CaGe2P2 (R-3m), Sb substituting for Ge, 1 in 14 by HSE06 (remark: doubtful: it includes the strain energy of another functional's geometry) → ΔE_sub 1.0 eV